CoSi$_{2}$ (cobalt disilicide), B step edge (close-packed, triangular microfacet) on the (111) face, fluorite-type, no reconstruction, one-trilayer-high step from the (331) vicinal surface, 7.6 Å wide terraces with full Si-Co-Si termination, edge termination ranked third in stability by PBEsol at the midpoint of the chemical potential range, minimum coordination number 4 (on Co), Si-deficient by 1 atom per period with respect to the crystal and its terraces, at the Co site with coordination number 4 within 2.76 Å | PBEsol | displacement Δz from the ideal bulk site along the outward normal of the vicinal surface: -0.10 Å | average bond length change relative to bulk: -3.4 % | centre of gravity of the occupied d states referenced to the Fermi energy: -1.68 eV
NiAl [Pm-3m], step along [010] on the Al-ended (100) surface, unreconstructed, one layer high, from the vicinal (201) surface with terraces 5.7 Å wide, second lowest-energy edge termination in PBEsol at midway chemical potentials, whose least coordinated atom is Al with 6 neighbours, with 0.5 more Al atoms per period than the crystal and its terraces would have, for the Al atom with 6 neighbours within 2.98 Å | PBEsol | displacement Δz from the ideal bulk site along the outward normal of the vicinal surface: -0.05 Å | average bond length change relative to bulk: 0.8 %